formula; space group; method; result
magnesium zirconium titanium nitride (Mg3ZrTi2N6); C2/m; hybrid DFT (HSE06); "maximum zone-centre vibrational frequency of the computational cell 709.7 cm^-1; mixing energy relative to MgTiN2 and MgZrN2 in the R-3m structure 24.65 meV per atom"
Al7PSb6; I-4m2; r2SCAN+D4; harmonic average of the effective mass of holes over crystal directions 0.227 m0
MgVRh2 intermetallic; P4/mmm; DFT-PBEsol; lowest zone-center optical phonon frequency (negative if imaginary) 109.1 cm^-1
Cs2KAsF6; Fm-3m; HSE06+BSE; "EB of the lowest-lying direct exciton 1.440 eV; photon energy of the first optically allowed exciton resonance 4.563 eV; refractive index n at 589 nm with electron-hole interaction 1.652"